Computed values

When monoclinic Ta$_4$Co$_6$RhCu [Cm, No. 8] (P = 4.5 GPa) is calculated with DFT (r2SCAN), the DOS within ~0.4 eV of E$_F$ is 1.068 states/eV per atom, the spin polarization near the Fermi level is -9.20 % and the max. atomic spin moment m$_s$ is 1.601 μB.

When trigonal Al$_2$AsSb [P3m1, No. 156] is calculated with PBE+D3, the formation energy from the elements is -0.3 eV/atom.

We ran DFT (r2SCAN) on trigonal In$_5$GaAs$_5$Sb [P3m1, No. 156] (remark: without LO-TO splitting) and found that its highest optical phonon frequency at Γ is 241 cm⁻¹.

When monoclinic CuAlSSe [Cc, No. 9] is calculated with PET-MAD-S 1.6+D3(BJ) (machine-learned potential), the G$_{VRH}$ is 31.00 GPa, the Young's modulus (Voigt–Reuss–Hill average) is 82.11 GPa, the Poisson's ratio from the Hill-averaged bulk and shear moduli is 0.325, the polycrystalline longitudinal sound velocity is 5.280 km/s, the transverse acoustic velocity v$_T$ in polycrystalline form is 2.691 km/s and the Debye temperature derived from elastic moduli is 333.3 K.

We ran PBE+U on orthorhombic InCrF$_5$ [Cmcm, No. 63] and found that its net magnetization is 0.0 μB/atom.

We ran DFT (PBEsol) on orthorhombic NbMoCN [Pmn2$_1$, No. 31] and found that its DOS within ~0.4 eV of E$_F$ is 0.365 states/eV per atom.

When tetragonal WGeSi [I4mm, No. 107] is calculated with DFT (PBE), the mean atomic volume is 15 Å³/atom.

We ran PBE+D3(BJ) on orthorhombic InGaAsBi [Pmm2, No. 25] and found that its mean atomic volume is 30 Å³/atom.

When monoclinic HfZrTi$_2$Si$_4$ [Pm, No. 6] (under uniaxial strain of +3% in the [001] direction, other dimensions fixed) is calculated with DFT (PBE), the calculated bandgap is 0.0 eV.

When Ni4Ti3Al [Im-3m] is calculated with LAK, the DOS within ~0.2 eV of E$_F$ is 1.096 states/eV per atom.

We ran DFT (PBEsol) on ScGaN2 [P4/mmm] and found that its lowest optical phonon frequency at Γ (imaginary shown as negative) is 100.4 cm⁻¹.

We ran PET-OMat-S (machine-learned potential) on rhombohedral In$_2$Ga$_3$As$_5$ [R3m, No. 160] (+2% (0001) biaxial strain, out-of-plane dimension fixed) and found that its strain-induced change in total energy is 7.948 meV atom⁻¹ and its average in-plane stress (tensile positive) is 2.344 GPa.